Simulation summary

When a nanosheet of ordered ZrS$_{0.5}$Se$_{0.5}$Te (space group Pm) (4 layers) is calculated with N12, the density of states within about 0.2 eV of the Fermi level is 0.194 states/eV per atom.
When Cu$_2$Sb$_2$S$_5$ (space group C2/m) is calculated with r2SCAN+D3(BJ), the density of states within about 0.2 eV of the Fermi level is 0.555 states/eV per atom.